{"compound": "Cs2HgS2", "space_group": "Pbam", "method": "HSE06 hybrid DFT", "computed band gap [eV]": 3.29}
{"compound": "S₂SbTl", "space_group": "Cm, no. 8", "method": "HSE06 hybrid DFT", "computed band gap [eV]": 0.72, "experiment": "S2SbTl (P-1): band gap = 1.56 eV (300 K, indirect, reflectivity)"}
{"compound": "Al₃AsS₂Se", "space_group": "Pm, no. 6", "method": "r2SCAN meta-GGA", "computed band gap [eV]": 1.58}
{"compound": "BaNNbO₂", "space_group": "Pmc2₁, no. 26", "method": "HSE06 hybrid DFT", "computed band gap [eV]": 2.59, "experiment": "BaNNbO2 (Pm-3m): optical gap = 1.82 eV (powder, 298 K, absorption onset, UV-Vis reflectance)"}
{"compound": "InNaS₂", "space_group": "R-3m, no. 166", "method": "r2SCAN meta-GGA", "computed band gap [eV]": 2.31, "experiment": "band gap = 2.3 eV"}
{"compound": "AgTe₂Y", "space_group": "P-42₁m, no. 113", "method": "HSE06 hybrid DFT", "computed band gap [eV]": 1.48}
{"compound": "Cs2ClF3", "space_group": "I4mm", "method": "HSE06 hybrid DFT", "computed band gap [eV]": 5.05}
{"compound": "AlNdO₃", "space_group": "R-3c, no. 167", "method": "HSE06 hybrid DFT", "remark": "4f levels left out", "computed band gap [eV]": 5.73}